Calculated properties

Crystal; Symmetry; System; Method; Remark; Result
TaMo3; Immm; -; DFT-r2SCAN; -; "cell parameter a 3.188 Å; lattice constant b 4.508 Å; lattice parameter c 9.017 Å; crystallographic density Dx 12.01 g cm⁻³; average nearest-neighbor distance 2.740 Å; shortest Ta nearest-neighbour distance 2.761 Å"
wolframite-type magnesium molybdate; P2/c; -; TPSS; -; conduction-band effective mass 1.88 mₑ
Ga2Al2NP3; P3m1; -; DFT-PBEsol; -; cell volume per atom 18 Å³/atom
MnFe3PtNi; Pmm2; -; DFT (LDA); doubtful; ΔHf 0.0 eV/atom
Ta4Nb3W; P4/mmm; uniaxial [100] strain of +0.8%; r2SCAN-L; -; DOS near EF (about ±0.2 eV) 1.295 states/eV per atom
Hg2Cd6S7Se; P3m1; -; SevenNet-0 (machine-learned potential); -; incompressibility 48 GPa
NbSn4S6Se4; P3m1; +2.4% shear strain between [11-20] and [1-100]; rVV10; -; computed electronic band gap 0.0 eV
ordered Mo0.5W0.5Co2Ni; Cmmm; (010) in-plane biaxial strain of -1.2%; HSE12+SOC; -; DOS near EF (about ±0.2 eV) 0.374 states/eV per atom
Pb2MgS3; I4/mmm; -; MACE-MPA-0 (machine-learned potential); -; incompressibility 33 GPa
ScNiO3; R3c; -; DFT-r2SCAN; -; "DOS near EF (about ±0.2 eV) 0.141 states/eV per atom; spin polarization near the Fermi level 100 %; Hill shear modulus 71.25 GPa; E_Hill 189.4 GPa; single-crystal elastic constant C11 314.9 GPa; single-crystal elastic constant C12 180.5 GPa"
Ti3Mo4; I4/mmm; (001) in-plane biaxial strain of -0.8%; DFT-r2SCAN; -; strain component in the direction normal to (001) 0.690 %
Ba3ZnSe4; R-3c; uniaxial ε_[0001] = +1.6%, ε⊥ = 0; DFT-PBEsol; -; "threshold energy for strong absorption (10 per micrometer) 2.851 eV; reflectance R at λ = 589 nm 23.85 %; optical constant n at 589 nm 2.908; extinction coefficient k at 589 nm 0.062; optical constant n at 193 nm 1.515; extinction coefficient k at 193 nm 2.108"